Sr₃Cu₂TaO₉ (space group P3̄m1)
functional: HSE
sizes of the largest moments within atomic spheres (Cu): 0.88 μB

NbP₂Se₆ (space group P1)
functional: r2SCAN+rVV10
formation energy: -0.4 eV per atom

CaBi₂Se₄ (space group Cmcm)
functional: r2SCAN+rVV10
energy above hull: 63 meV/atom
cohesive energy: 3.51 eV/atom
density: 6.53 g/cm³
formation energy with spin-orbit coupling: -0.835 eV/atom

Sc₂MgHf (space group R3m)
functional: r²SCAN
states at the Fermi level per eV per atom of its element (Sc 3d): 1.09
states at the Fermi level per eV per atom of its element (Hf 5d): 0.88

ScAu₂Si (space group Cmcm)
functional: r²SCAN
volume: 18 Å³ per atom

La₂WTe₆O₁₈ (space group P3c1)
functional: r2SCAN+rVV10
volume: 15 Å³ per atom

BaCa₂Zn (space group P4mm)
functional: r²SCAN
calculated band gap: 0.0 eV

VCl₃·6H₂O (space group P2₁/c)
functional: r2SCAN+U+rVV10
mean Bader charge (V): 1.98 e
mean Bader charge (O): -1.25 e
mean Bader charge (H): 0.64 e
mean Bader charge (Cl): -0.71 e

La₂Ni₄CuP₃ (space group P4̄m2)
functional: r²SCAN
field gradient Vzz (La): -1.67 ×10²¹ V/m²
field gradient's asymmetry (La): 0.13
quadrupole coupling size (La): 8.30 MHz
highest NQR line (La): 1.78 MHz
field gradient Vzz (Cu): 3.47 ×10²¹ V/m²
field gradient's asymmetry (Cu): 0.00

Sr₅In₂ (space group Ibam)
functional: r²SCAN
states at the Fermi level: 0.20 per eV per atom

Pt₂Zn (space group I4/mmm)
functional: r²SCAN
formation energy: -0.4 eV per atom

La2ScP3 (space group P-3m1)
functional: HSE
calculated band gap: 0.0 eV